{"compound": "Ga6Se3Te2S", "system": "sheet", "method": "HSE06@PBE", "remark": "doubtful", "VBM depth below vacuum [eV]": 6.0}
{"compound": "tellurium (1 0 0)", "space_group": "#65", "system": "4.5 Å film", "method": "PBEsol", "average nearest-neighbor distance ⟨dNN⟩ [angstrom]": 2.930, "slab thickness d between the centres of the outermost atoms [angstrom]": 1.900, "closest atom–atom distance [angstrom]": 2.930}
{"compound": "ZnCd2Cl6", "space_group": "#12", "method": "PBE+D3(BJ)", "lowest zone-center optical phonon frequency (negative if imaginary) [1/cm]": 34.28}
{"compound": "BiSbS3", "space_group": "#8", "system": "ultrathin sheet, 2 layers", "method": "r²SCAN+D3(BJ)", "average nearest-neighbor distance ⟨dNN⟩ [angstrom]": 2.534, "vertical height h between the lowest and highest atoms [angstrom]": 15.97, "mean interlayer d-spacing [angstrom]": 9.284}
{"compound": "BiSbTe3", "space_group": "#160", "method": "PBE+D3(BJ)", "average volume per atom [Å^3/atom]": 32}
{"compound": "ZnHgCdTe3 (0 1 0)", "space_group": "#44", "system": "11.4 Å film", "method": "PBE", "electron affinity (EA) [eV]": 4.2}
{"compound": "ScYN2 (1 1 0)", "space_group": "#123", "system": "4.7 Å film", "method": "HSE06", "calculated minimum direct band gap [eV]": 1.412}
{"compound": "InAlN2", "space_group": "Pmn21", "method": "r2SCAN", "cell length a [angstrom]": 3.295, "cell length b [angstrom]": 5.861, "c-axis lattice parameter [angstrom]": 5.281}
{"compound": "Fe2GaN", "space_group": "P21", "system": "(100) surface, 12.2 Å film", "method": "PBE", "remark": "doubtful: it includes the strain energy of another functional's geometry", "specific surface energy [J/m²]": 0.5}
{"compound": "Ba4Zr2SnPbO12", "space_group": "I4/mmm", "method": "PBE", "remark": "doubtful: it includes the strain energy of another functional's geometry", "formation enthalpy [eV atom⁻¹]": -2.6}
{"compound": "SnVO4", "space_group": "#109", "method": "PW91", "remark": "doubtful: it includes the strain energy of another functional's geometry", "formation enthalpy [eV atom⁻¹]": -2.0}
{"compound": "SnBiSbTe4", "space_group": "R3m", "system": "sheet, 2 layers", "method": "LDA", "remark": "doubtful", "VBM depth below vacuum [eV]": 5.0}
{"compound": "Y4As2S3", "space_group": "#187", "method": "PBEsol", "average volume per atom [Å^3/atom]": 25}
{"compound": "LiF2H", "space_group": "#166", "system": "fluorine-site sulfur, 1 in 16", "method": "PBE+D3", "calculated widest band gap in the vicinity of the Fermi level [eV]": 4.673, "calculated gap between the highest occupied and lowest unoccupied levels [eV]": 0.000}
{"compound": "NbTaNa2O6", "space_group": "#5", "method": "LDA", "remark": "doubtful: it includes the strain energy of another functional's geometry", "formation enthalpy [eV atom⁻¹]": -2.9}
{"compound": "TlRbTe", "space_group": "#62", "method": "HSE06", "calculated widest band gap in the vicinity of the Fermi level [eV]": 1.766, "calculated gap between the highest occupied and lowest unoccupied levels [eV]": 1.766}
{"compound": "orthorhombic tridymite (silica)", "space_group": "#20", "system": "(1 1 0) surface, 8.8 Å film", "method": "LDA", "VBM depth below vacuum [eV]": 7.5, "experimental value": "SiO2 (amorphous): ionisation energy = 9.4 eV"}
{"compound": "Mg2AsH", "space_group": "P4/mmm", "system": "Se substituting for As, 1 in 8", "method": "PBEsol", "DOS near EF (about ±0.4 eV) [states/eV per atom]": 0.067}
{"compound": "TiZr2HfO8", "space_group": "#82", "system": "neutral oxygen vacancy (4-fold site), 24-atom cell", "method": "PBEsol", "largest displacement of a host atom [angstrom]": 0.232}
{"compound": "Co2LaC2", "space_group": "#139", "system": "neutral carbon vacancy, 25-atom cell, from the pure elements", "method": "PBEsol", "formation energy E_f [eV]": 0.7}
{"compound": "RuTiO4 (0 1 0)", "space_group": "#65", "system": "6.7 Å film", "method": "LDA", "DOS near EF (about ±0.2 eV) [states/eV per atom]": 0.784, "electron spin polarization in an energy window around EF [%]": -7.88, "highest spin magnetic moment among all atomic sites [μ_B]": 0.457}
{"compound": "potassium dichloroiodate", "space_group": "#14", "system": "neutral iodine vacancy (2-fold site), 32-atom cell", "method": "PBEsol", "net spin magnetic moment per cell [μ_B]": 1, "highest spin magnetic moment among all atomic sites [μ_B]": 0.238}
{"compound": "alpha-gallium oxide (0001)", "space_group": "#167", "system": "6.7 Å film", "method": "LDA", "VBM depth below vacuum [eV]": 7.5}
{"compound": "Heusler SnFe2Ti (1 1 0)", "system": "4.2 Å film", "method": "LDA", "magnetic moment per atom [Bohr magnetons per atom]": 0.4}
{"compound": "hexagonal diamond tin (10-10)", "system": "11.9 Å film, hydrogen-capped", "method": "PBEsol", "calculated minimum direct band gap [eV]": 0.259, "experimental value": "bulk Sn (α (gray tin), Fd-3m): band gap = 0.0 eV (zero-gap)"}
{"compound": "beta-cobalt (0 0 1)", "system": "12.1 Å film", "method": "PBEsol", "work function Φ [eV]": 4.8, "experimental value": "Co (fcc, Fm-3m): work function = 5 eV"}
{"compound": "ScTaO4", "space_group": "I-4m2", "system": "(100) surface, 3.9 Å film", "method": "SevenNet-0 (machine-learned potential)", "specific surface energy [J/m²]": 0.6}
{"compound": "MnCaSi (1 0 0)", "space_group": "#129", "system": "7.8 Å film", "method": "PBE", "DOS near EF (about ±0.2 eV) [states/eV per atom]": 0.519, "electron spin polarization in an energy window around EF [%]": 9.37, "highest spin magnetic moment among all atomic sites [μ_B]": 3.099}
{"compound": "IrWO6", "space_group": "#123", "system": "neutral tungsten antisite on the iridium site, 32-atom cell", "method": "r2SCAN", "average nearest-neighbor outward relaxation at the defect site [angstrom]": 0.002, "largest displacement of a host atom [angstrom]": 0.026}
{"compound": "TiZrSiGe", "space_group": "#6", "system": "silicon-site aluminum (next to 2 Ge, 4 Ti and 3 Zr), 25% Al", "method": "PW91", "DOS near EF (about ±0.4 eV) [states/eV per atom]": 0.424}
{"compound": "rutile GeO2", "space_group": "P42/mnm", "system": "F substituting for O, 1 in 16", "method": "r2SCAN", "cell length a [angstrom]": 4.459, "c-axis lattice parameter [angstrom]": 2.917, "doped-site bond distance d_avg, averaged over the 3 nearest neighbours [angstrom]": 2.072, "relative variation of the volume per atom [%]": 3.870}
{"compound": "zirconium disilicide (0 0 1)", "space_group": "#70", "system": "4.5 Å film", "method": "PBE", "work function Φ [eV]": 3.6, "experimental value": "ZrSi2 (Cmcm): work function = 3.9 eV (approximate mid-value of reported values)"}